Calculated properties

r2SCAN+rVV10 run on clean Mo(110) surface, MoO2Cl2 adsorbed on a full inhibitor layer of trimethylamine (bound by NMe3 → C3H8N* + ½ H2; 3.3 per nm²), in-plane cell area 1.54 nm² finished: d(O_ads–Mo_surf), shortest = 2.10 Å, smallest adsorbate–substrate Mo–Mo separation = 2.55 Å, elevation of the precursor's Mo above the highest non-hydrogen atom of the undisturbed layer = -1.4 Å, adsorbate net charge from Bader analysis = -2.67 e